r2SCAN+rVV10 run on enol Hhfac adsorbed on bare GaAs(110), non-dissociative adsorption, θ = 0.74 nm⁻² finished: shortest C_ads–As_surf bond distance = 2.05 angstrom, shortest O_ads–Ga_surf bond distance = 1.88 angstrom, largest C-C bond length change upon adsorption = 0.132 angstrom, largest change in carbon-oxygen bond length on adsorption = 0.111 angstrom, largest change in oxygen-hydrogen bond length on adsorption = -0.038 angstrom